Simulation summary

Task: estimate the r²SCAN result for monoclinic FeTi4W2Si4N13 in P21/m.
Answer: crystallographic density Dx 6.23 g/cm³, ΔE vs. competing phases 57 meV atom⁻¹, E_coh 6.27 eV per atom and Fermi-level density of states 0.16 per eV per atom

Task: estimate the r2SCAN+rVV10 result for tetragonal TlAgS2 in I-42d.
Answer: shear modulus of elasticity 12 GPa and E 33 GPa

Q: What does r2SCAN+U give for monoclinic MgNiMnF6 in P21/c?
A: The K0 is 99 GPa.

Task: estimate the r²SCAN result for rhombohedral Ba7HfZr6O21 in R-3.
Answer: formation enthalpy -3.60 eV per atom

Q: What does Meep, on r2SCAN with the gap of HSE06 give for Y2Ag6O2Br7Cl in P4mm?
A: The extinction ratio of the wire-grid polariser at a wavelength of 193 nm is 47.1 dB and the pass-axis transmittance of the wire grid at 193 nm is 28 %.

Q: What does HSE06 with spin-orbit coupling where it matters, averaged at 300 K, over all directions give for CdSn2I6 in R-3 (carriers: holes)?
A: The ⟨mh*⟩ (HSE06) is 1.25 m0.

Q: What does the bands' velocities (r2SCAN, with PBEsol's spin-orbit correction) give for AlB2-type HfB2 in P6/mmm (spin-orbit: if heavy)?
A: The Drude plasma frequency calculated with r2SCAN is 4.63 eV.

Q: What does the Bethe-Salpeter equation (on r2SCAN's bands) give for monoclinic NaNO in P21/c?
A: The Bethe-Salpeter binding energy Eb of the first singlet exciton is 3.177 eV, the singlet–triplet exchange splitting of the lowest exciton is 1124.2 meV, the f_osc (first bright exciton, optimal polarization) is 0.5 per nm³, the total oscillator strength f_tot of the first bright exciton is 0.15 per nm³, the splitting between the lowest singlet and the first non-dark singlet is 240 meV and the energy of the first bright exciton relative to the lowest singlet exciton is 240 meV.

Task: estimate the a learned potential, at 300 K with vibrations, on a structure that the potential relaxed and DFT didn't result for monoclinic Y4Cr2TaSbO14 in C2/m.
Answer: mean atomic volume at room temperature from a machine-learned force field with lattice vibrations 12.00 Å³ per atom

Q: What does Boltzmann equation in r2SCAN give for β-HfB2O5 (temperature: 300)?
A: The r2SCAN BTE lattice thermal conductivity at room temperature, averaged over x, y and z is 13.18 W/(m K), the lowest directional κL at room temperature (r2SCAN) is 11.8 W/(m K), the max-to-min anisotropy ratio of the phonon thermal conductivity at room temperature from r²SCAN BTE calculations is 1.34, the average phonon broadening relative to mode frequency at room temperature from the BTE with the r2SCAN functional is 0.87 % and the relative coherence contribution to the lattice thermal conductivity at room temperature (BTE, r2SCAN) is 3.52 %.

Task: estimate the HSE result for monoclinic CuBe18BSe20 in P2.
Answer: formation enthalpy -0.85 eV per atom

Task: estimate the r2SCAN+U result for rhombohedral W2O3 in R-3c.
Answer: crystallographic density Dx 11.12 g/cm³

Task: estimate the r²SCAN result for Ti2NbO5N in P21/c.
Answer: net spin moment 0.00 μB per atom

Q: What does r²SCAN give for a (10-10)-oriented surface of hexagonal ScGaS3 in P61?
A: The IP is 6.27 eV.

Task: estimate the time-dependent LDA result for WIrB4 in P-6m2.
Answer: position of the main maximum of −Im(1/ε) in TD-DFT 27.0 eV

Task: estimate the HSE result for rhombohedral SiAsTe3 in R-3.
Answer: net spin moment 0.00 μB per atom